DFT results

1. BaSrMgMoO6 [F-43m]: MS0 calculated smallest direct gap 2.490 eV
2. rhombohedral CsClF6 [R-3m]: HISS calculated smallest direct gap 5.293 eV, shear modulus (Hill average) 4.07 GPa, Young's modulus (Hill average) 10.64 GPa, elastic constant C11 14.86 GPa, elastic constant C12 6.08 GPa, elastic constant C13 6.35 GPa
3. orthorhombic Y2PdAuAl4 [Amm2]: DFT-HSE06 calculated band gap 0.0 eV
4. rhombohedral Cd2BiSbO6 [R-3]: r2SCAN+D3(BJ) mean electron effective mass 0.36 electron masses
5. tetragonal Mo2Ru [I4/mmm]: revTPSS formation energy 0.2 eV per atom
6. orthorhombic GaIn4As5 [Imm2]: DFT-r2SCAN density 5.501 g/cm³, mean distance to the nearest neighbour 2.569 Å, lattice constant a 4.252 Å, lattice constant b 21.30 Å, lattice constant c 6.025 Å, mean distance from As to its 4 nearest neighbours 2.609 Å
7. rhombohedral Na2CuSnCl6 [R3]: DFT-r2SCAN (remark: without LO-TO splitting) highest zone-center phonon frequency 228 cm⁻¹
8. hexagonal CaAuSb [P6_3mc]: DFT (LDA) density of states within about 0.2 eV of the Fermi level 0.064 states/eV per atom, shear modulus (Hill average) 36.46 GPa, Young's modulus (Hill average) 93.89 GPa, elastic constant C11 140.9 GPa, elastic constant C12 79.90 GPa, elastic constant C13 42.61 GPa
9. tetragonal Rb2Na2STe [P4mm]: DFT-r2SCAN formation energy -1.2 eV per atom
10. monoclinic CaZn2P [Cm]: DFT-r2SCAN (remark: doubtful) density of states within about 0.2 eV of the Fermi level 0.291 states/eV per atom, mean Fermi velocity 5.892 10⁵ m/s, shear modulus (Hill average) 14.88 GPa, Young's modulus (Hill average) 41.37 GPa, Drude plasma energy (mean over directions) 3.890 eV, resistivity times mean free path, ρλ (mean over directions) 22.49 10⁻¹⁶ Ω m²
11. orthorhombic In3GaSbAs3 [Amm2]: PET-OMat-S (machine-learned potential) lowest optical phonon at the zone centre (negative if imaginary) 37.67 cm⁻¹
12. Pb4S3Te [R3m]: HISS+SOC (remark: doubtful: it relaxed to a cell whose proportions differ from the given one's by over 8%) calculated band gap 0.9 eV
13. InGaS2Te [Cc]: DD-RSH-CAM calculated band gap 2.7 eV
14. tetragonal Ca2MgNSb [P4/mmm]: WC volume 20 Å³ per atom
15. orthorhombic FeNiSi8 [Cmmm]: DFT-PBEsol lowest optical phonon at the zone centre (negative if imaginary) 74.55 cm⁻¹
16. rhombohedral Sc2SeTe [R-3m]: DFT-HSE06 lowest optical phonon at the zone centre (negative if imaginary) 117.9 cm⁻¹